Computed values

Compound & Symmetry & System & Theory & Remark & Result \\
\hline
tetragonal (P42/nmc) HfO2 with Y on 6.25% of the cation sites and compensating vacancies on 1.56% of the O sites & - & clamped to the polar phase's (001) plane at -1% biaxial strain, in its own lowest orientation, one quasi-random Hf30Y2O63 cell & DFT (PBEsol) & the same calculation in r2SCAN+rVV10 missed its lab check & energy relative to the polar Pca21 film 39.6 meV per formula unit \\
indium phosphide & F-43m, No. 216 & periodically ordered alloy containing 1 Mg_In per 8 In lattice sites, neutral In7MgP8 cell of symmetry F-43m, in shear on (111) along [11-2], other stresses relaxed & DFT (PBEsol) & - & true shear stress (at 21% shear strain) 2.77 GPa; true shear stress (at 24.5% shear strain) 3.00 GPa; true shear stress (at 28% shear strain) 3.17 GPa; true shear stress (at 31.5% shear strain) 3.22 GPa; true shear stress (at 33.2% shear strain) 3.17 GPa; true shear stress (at 35% shear strain) 2.94 GPa \\
gaseous ZrH2F2 & - & name: difluorodihydridozirconium & binary-encounter-Bethe (BEB) theory on G0W0 levels//ωB97X-D3(BJ) & not checked against measurements & total electron-impact ionization cross section at 100 eV 7.41 Å²; total electron-impact ionization cross section at 200 eV 6.32 Å²; total electron-impact ionization cross section at 500 eV 3.97 Å²; total electron-impact ionization cross section at 1000 eV 2.48 Å² \\
amorphous SiO2 with 4.1 F per nm² & - & Zr atom (bonded to 4 Cl, and to F of the surface) of intact adsorbed ZrCl4, coverage 0.69 per nm² & PBEsol ΔSCF on r2SCAN+rVV10 geometries & its lab check passed, but had no case like this; one small patch, and a learned potential made the glass; the surface is metastable, as it has a lower form; its calibration, in a metal, may not carry over; less sure for a transition metal in a compound & core-level Zr 3d5/2 binding energy (from the vacuum level of the adsorbate-free surface, calibrated to one measured line) 188.25 eV \\